Simulation summary

| crystal | symmetry | case | functional | remark | engineering strain at the peak of the tensile stress–strain curve [%] |
|---|---|---|---|---|---|
| ZrAl3 | I4/mmm | D023 structure, in tension along [100], other stresses relaxed | RPBE | not checked against measurements; in r2SCAN an instability sets in before the peak | 20 |